When a sheet of SnPtS4 (+2% uniaxial strain along a shortest lattice vector) is calculated with DFT-HSE06, the ionization energy is 6.89 eV.

We ran SCAN on trigonal Ga2NAs (P3m1, trigonal) (-1% biaxial strain in the (10-10) plane) and found that its density of states within about 0.2 eV of the Fermi level is 0.128 states/eV per atom.

When hexagonal AlB5N6 (P-6m2, hexagonal) (at 1 GPa) is calculated with CHGNet 0.3.0+D3(BJ) (machine-learned potential), the volume is 9.4 Å³ per atom.

Measurements on unstrained Ti3AlC2 (MAX phase, P63/mmc) find a band gap of 0 eV (a metal, no gap). When hexagonal Ti3AlC2 (P63/mmc, hexagonal) (-3% biaxial strain in the (0001) plane) is calculated with DFT (LDA), the calculated band gap is 0.00 eV.

When tetragonal In2Fe2CSe (P4mm, tetragonal) (+1.6% biaxial strain in the (001) plane) is calculated with DFT-PBEsol, the density of states within about 0.2 eV of the Fermi level is 0.546 states/eV per atom, the energy relative to the unstrained cell is 5.713 meV/atom and the mean in-plane stress, positive in tension is 3.248 GPa.

When hexagonal TiHfSi (P63/mmc, hexagonal) (+2.4% biaxial strain in the (0001) plane) is calculated with DFT-PBEsol, the lowest optical phonon at the zone centre (negative if imaginary) is 104.0 cm⁻¹.

When monoclinic NbMo3Te8 (Pm, monoclinic) is calculated with DFT (LDA) (remark: doubtful: it includes the strain energy of another functional's geometry), the formation energy is -0.29 eV per atom.

When orthorhombic Al3AsSb2 (Imm2, orthorhombic) is calculated with DFT (LDA), the hole mass (harmonic mean over directions) is 0.181 m_e.

We ran DFT-PBEsol on orthorhombic W2CrReO12 (Imm2, orthorhombic) and found that its density is 6.162 g/cm³, its mean distance to the nearest neighbour is 1.785 Å, its lattice constant a is 7.392 Å, its lattice constant b is 7.409 Å, its lattice constant c is 7.852 Å and its mean distance from the Re site to its 5 nearest neighbours is 1.838 Å.

When tetragonal YSc2InN4 (I-4m2, tetragonal) is calculated with DFT-PBEsol, the lattice constant a is 4.628 Å, the lattice constant c is 9.241 Å, the density is 5.867 g/cm³, the mean distance to the nearest neighbour is 2.241 Å, the shortest distance from Y to its first shell of neighbours is 2.317 Å and the longest distance from Y to its first shell of neighbours is 2.389 Å.

When Ag2ClBr (P3m1) is calculated with GFN1-xTB (tight binding), the volume is 29.6 Å³ per atom.

We ran SevenNet-l3i5 (machine-learned potential) on hexagonal Sc2YAlO6 (P-6m2, hexagonal) (remark: without LO-TO splitting) and found that its highest zone-center phonon is 783 cm⁻¹.